atomic oxygen on the Ni monolayer supported on Cu(111) at a strain of +7.5% by PET-MAD (a learned potential) -> Ead of O at 1/4 ML coverage -4.26 eV, differential adsorption energy of oxygen on going from 1/4 to 1/2 monolayer -3.55 eV, incremental adsorption energy of O from 1/2 to 1 ML coverage -2.08 eV, ν⊥(O) at 1/4 ML 411 cm^-1
N migration along O–Si⁴⁺–O at the Si(111)/SiO2 interface (model A, site 2, Si–O–Si angles 117° and 120°) by PET-MAD (a learned potential) -> hop reaction energy (EFS − EIS) -0.0806 eV, energy barrier for the hop 2.12 eV
model 2 of the Σ5(210) boundary in copper doped with oxygen at interstitial position 1 by LDA (CP2K, unrelaxed, minimal basis) -> grain boundary specific resistivity 0.6071 fΩ m²
a-Ti0.50Si0.50/Si contact sample #11 with Si-site C in the film (site #1, neighbors 6 × Ti, 2 × Si) by a tunnelling model on HSE06 + spin-orbit coupling (our DFT code) -> base-10 logarithm of the contact resistivity in Ω·cm² -9.09
second form of the Σ3 (110) twist boundary in copper with sulfur at interstitial position 3 and the host atom at the compressed site removed by r²SCAN (our DFT code, relaxing) -> per-defect segregation energy -0.902 eV, grain boundary energy 0.471 J m⁻², excess free volume 0.830 Å
Ru (10-11) grain boundary with O at interstitial sites 2 and 3 in a 2-fold supercell by PET-MAD (a learned potential) -> per-defect segregation energy -0.643 eV, grain boundary energy -0.382 J m⁻², excess free volume 0.647 Å
oxygen on a monolayer of Pd on Os(0001) by the mean of r²SCAN and BEEF-vdW -> Ead of O at 1/4 ML coverage -0.787 eV, differential adsorption energy of oxygen on going from 1/4 to 1/2 monolayer -0.249 eV, incremental adsorption energy of O from 1/2 to 1 ML coverage 1.02 eV, work function shift at 1/4 ML coverage 1 eV, ν⊥(O) at 1/4 ML 452 cm^-1, surface–subsurface layer swap energy with adsorbed O 0.14 eV/atom
As migration along Si³⁺–O–Si³⁺ at the Si(111)/SiO2 interface (model A, across site 14, Si–O–Si angle 136°) by PET-MAD (a learned potential) -> formation energy referenced to the atom in crystalline Si 4.22 eV, energy barrier for the hop 0.346 eV